## Ca2Co4Ga5Ge (space group Cm), intermediate pair
r2SCAN results
d_min(Ge–Ge): 3.659 Å

## Mn6Co2Al7Ge (space group Amm2), close pair
r2SCAN results
d_min(Ge–Ge): 2.748 Å

## Al7As8Cd2GeS2 (space group Cm), large pair separation
r2SCAN results
d_min(Ge–Ge): 6.913 Å

## Al7C4GeO4 (space group C2/m), large pair separation
r2SCAN results
d_min(Ge–Ge): 5.213 Å